{"compound": "KPt4CdB2", "space_group": "I-42m", "system": "face: (0 0 1)", "method": "r²SCAN", "remark": "with most of the surface rearranged", "share of the equilibrium shape on {001} [%]": 36}